Computed values

Crystal & System & Theory & Remark & Result \\
\hline
layered hexagonal (held flat) GaN with Ca on 4.17% of the cation sites and Nb on 2.08% of the cation sites & stress-free, one quasi-random Ga45Ca2NbN48 cell & r²SCAN+rVV10 & - & effective coordination number of Ga 3.6; mean bond length of Ga 1.950 Å; effective coordination number of Ca 4.6; mean bond length of Ca 2.242 Å; effective coordination number of Nb 4.0; mean bond length of Nb 1.978 Å \\
t-Hf0.5Zr0.5O2:Ga (P42/nmc) with 12.5% Ga on the cation sublattice and 3.12% charge-compensating V_O on the O sublattice & epitaxially strained to the (111) plane of the polar phase at -2% biaxial strain, in its own lowest-energy orientation, single Hf14Zr14Ga4O62 SQS & r²SCAN+rVV10 & the tetragonal cell is distorted, and is tetragonal only on average & effective coordination number of Ga 4.1; mean bond length of Ga 1.889 Å; effective coordination number of Hf 6.6; mean bond length of Hf 2.123 Å; effective coordination number of Zr 6.8; mean bond length of Zr 2.145 Å \\
wurtzite GaN doped with 33.3% La on the cation sites & (0001) film, +2% epitaxial strain, one Ga32La16N48 SQS supercell & r²SCAN+rVV10 & - & effective coordination number of Ga 3.9; mean bond length of Ga 1.993 Å; effective coordination number of La 4.1; mean bond length of La 2.391 Å; effective coordination number of N 3.2; mean bond length of N 2.032 Å \\
tetragonal (P42/nmc) Hf0.5Zr0.5O2 with Ga on 6.25% of the cation sites and compensating vacancies on 1.56% of the O sites & clamped to the polar phase's (111) plane at 0% biaxial strain, in its own lowest orientation, one quasi-random Hf15Zr15Ga2O63 cell & r²SCAN+rVV10 & the tetragonal cell is distorted, and is tetragonal only on average & effective coordination number of Ga 4.0; mean bond length of Ga 1.892 Å; effective coordination number of Hf 6.3; mean bond length of Hf 2.122 Å; effective coordination number of Zr 6.5; mean bond length of Zr 2.147 Å \\
zinc blende GaN with Y on 16.7% of the cation sites & stress-free, one quasi-random Ga40Y8N48 cell & r²SCAN+rVV10 & - & effective coordination number of Ga 4.0; mean bond length of Ga 1.961 Å; effective coordination number of Y 4.0; mean bond length of Y 2.207 Å; effective coordination number of N 3.8; mean bond length of N 1.980 Å \\
Er-doped layered hexagonal GaN (4.17% of cation sites, layers held flat) & relaxed lattice parameters and positions (zero stress), one Ga46Er2N48 SQS, no configurational averaging & r²SCAN+rVV10 & - & effective coordination number of Ga 3.5; mean bond length of Ga 1.944 Å; effective coordination number of Er 4.5; mean bond length of Er 2.198 Å; effective coordination number of N 3.5; mean bond length of N 1.949 Å \\
wurtzite GaN with Y on 16.7% of the cation sites & (0001) film at -2% biaxial strain, one quasi-random Ga40Y8N48 cell & r²SCAN+rVV10 & - & effective coordination number of Ga 4.0; mean bond length of Ga 1.943 Å; effective coordination number of Y 4.0; mean bond length of Y 2.197 Å; effective coordination number of N 3.7; mean bond length of N 1.961 Å \\
rocksalt-structured Ga0.75Sc0.25N with substitutional In at a cation fraction of 12.5% & relaxed lattice parameters and positions (zero stress), one Ga30Sc12In6N48 SQS, no configurational averaging & r²SCAN+rVV10 & - & effective coordination number of Ga 5.8; mean bond length of Ga 2.137 Å; effective coordination number of Sc 5.9; mean bond length of Sc 2.208 Å; effective coordination number of In 5.9; mean bond length of In 2.240 Å \\
antipolar orthorhombic (Pbca) Hf0.5Zr0.5O2 with Al on 6.25% of the cation sites, Ga on 6.25% of the cation sites and compensating vacancies on 3.12% of the O sites & stress-free, one quasi-random Hf14Zr14Al2Ga2O62 cell & r²SCAN+rVV10 & - & effective coordination number of Ga 4.8; mean bond length of Ga 1.952 Å; effective coordination number of O 3.3; mean bond length of O 2.104 Å \\
Be-Si co-doped wurtzite GaN with 16.7% Be and 16.7% Si on the cation sites & relaxed lattice parameters and positions (zero stress), one Ga32Be8Si8N48 SQS, no configurational averaging & r²SCAN+rVV10 & - & effective coordination number of Ga 3.9; mean bond length of Ga 1.930 Å; effective coordination number of Be 3.6; mean bond length of Be 1.774 Å; effective coordination number of Si 3.9; mean bond length of Si 1.766 Å \\
wurtzite GaN doped with 33.3% Lu on the cation sites & (0001) film, +3% epitaxial strain, one Ga32Lu16N48 SQS supercell & r²SCAN+rVV10 & - & effective coordination number of Ga 3.9; mean bond length of Ga 1.990 Å; effective coordination number of Lu 4.1; mean bond length of Lu 2.201 Å; effective coordination number of N 3.7; mean bond length of N 2.037 Å \\
zinc blende Al0.75Sc0.25N doped with 33.3% Ga on the cation sites & relaxed lattice parameters and positions (zero stress), one Al20Ga16Sc12N48 SQS, no configurational averaging & r²SCAN+rVV10 & - & effective coordination number of Ga 4.0; mean bond length of Ga 1.957 Å; effective coordination number of Sc 4.0; mean bond length of Sc 2.066 Å; effective coordination number of Al 4.0; mean bond length of Al 1.908 Å \\